Crystal	Method	Remark	0 K thermochemical threshold energy [eV]
the gas-phase dissociative electron attachment e⁻ + Nb(SiH3)F4 → Nb(SiH3)F3 + F⁻	ωB97M-V//ωB97X-D3(BJ)	not checked against measurements	1.85
TiClBr$_{2}$ + Br⁻ channel of DEA to gaseous TiClBr$_{3}$	CCSD(T)//ωB97X-D3(BJ)	not checked against measurements; some of this molecule's thresholds have a large triples correction	0.07
reaction WCl$_{2}$Br$_{3}$(g) + e⁻ → WClBr$_{3}$⁺(g) + Cl⁻(g) + e⁻	B2GP-PLYP-D3(BJ)//ωB97X-D3(BJ)	not checked against measurements	7.00
the gas-phase dissociative ionization e⁻ + Sn(vinyl)3 → Sn(vinyl)2 + C2H3⁺ + 2 e⁻	PBE0-D3(BJ)//ωB97X-D3(BJ)	not checked against measurements	10.55
gas-phase dissociative electron attachment e⁻ + Ge(NHMe)(NEtMe) → Ge(NEtMe)⁻ + NHMe	ωB97M-V//ωB97X-D3(BJ)	not checked against measurements; a ground state's spin is unsure	3.00
gas-phase ion-pair formation e⁻ + SeMe(SMe) → Se(SMe)⁻ + CH3⁺ + e⁻	CCSD(T)//ωB97X-D3(BJ)	not checked against measurements	10.23
the gas-phase dissociative electron attachment e⁻ + HfO(OH) → Hf(OH)⁻ + O	PBE0-D3(BJ)//ωB97X-D3(BJ)	not checked against measurements	7.31
dissociative attachment process e + SiFBrI$_{2}$ → F + SiBrI$_{2}$⁻ in the gas phase	r2SCAN-D4//ωB97X-D3(BJ)	not checked against measurements	3.05
the gas-phase dissociative electron attachment e⁻ + HfCl3(NMe2) → HfCl2(NMe2) + Cl⁻	CCSD(T)//ωB97X-D3(BJ)	not checked against measurements	1.75
gas-phase dissociative electron attachment e⁻ + TaCl4(NMe2) → TaCl4 + NMe2⁻	ωB97M-V//ωB97X-D3(BJ)	not checked against measurements	2.68
gas-phase dissociative ionization e⁻ + ZnEt(OiPr) → Zn(OiPr)⁺ + C2H5 + 2 e⁻	ωB97M-V//ωB97X-D3(BJ)	not checked against measurements	11.03
CaBr + Br⁻ channel of DEA to gaseous CaBr$_{2}$	B2GP-PLYP-D3(BJ)//ωB97X-D3(BJ)	not checked against measurements	1.01
gas-phase dissociative electron attachment e⁻ + SnH(OMe)2 → Sn(OMe)2 + H⁻	r2SCAN-D4//ωB97X-D3(BJ)	not checked against measurements	0.34
gas-phase dissociative attachment (e + RuH$_{2}$(CO) → CO + RuH$_{2}$⁻)	PBE0-D3(BJ)//ωB97X-D3(BJ)	not checked against measurements	1.67
the gas-phase dissociative electron attachment e⁻ + MoO2H2 → Mo(O)H2 + O⁻	ωB97M-V//ωB97X-D3(BJ)	not checked against measurements; unsure, as CCSD(T) disagrees	4.81
the gas-phase dissociative ionization e⁻ + WCl5(OH2) → WCl5 + H2O⁺ + 2 e⁻	r2SCAN-D4//ωB97X-D3(BJ)	not checked against measurements	12.99